amorphous InGaZnO4 generated with a cooling rate of 270 K/ps, Zn atom (bonded to 4 O; 3.54 Å from the defect) at an O vacancy holding two H (charge 0; as two H on metals; the missing O was bonded to 2 In and 1 Ga; nearest metals Ga at 1.8 Å, In at 2.3 Å, Zn at 2.8 Å, In at 2.9 Å and Zn at 3.5 Å) by r²SCAN (remark: not checked against measurements; a learned potential made the glass; includes a lasting rearrangement of the glass; with the core hole its sign may differ) -> Zn 1s binding energy shift in the initial-state approximation, relative to the Zn mean in the pristine film -0.27 eV, initial-state Zn 1s core-level binding energy shift relative to the same atom in the defect-free structure -0.01 eV